With r2SCAN+SOC, we obtain for ThPb (space group R-3m) (remark: doubtful: it includes the strain energy of another functional's geometry) a relative energy vs. the I41/amd polymorph of 69.32 meV/atom.
Calculations on tin silicide (SnSi$_2$) (space group #139) with PBE (remark: doubtful: it includes the strain energy of another functional's geometry) yield a relative energy vs. the I41/amd polymorph of 106.3 meV/atom.
Calculations on gold monobromide (AuBr) (space group #186) with PBE+D3(BJ) (remark: doubtful) yield a relative energy vs. the I41/amd polymorph of 220.0 meV/atom.
With PET-MAD-S 1.6 (machine-learned potential), we obtain for In2S3 (space group Imm2) a relative energy vs. the I41/amd polymorph of 50.41 meV/atom.
Calculations on magnesium lutetium sulfide (MgLu$_2$S$_4$) (space group #122) with PBEsol yield a relative energy vs. the I41/amd polymorph of 58.06 meV/atom.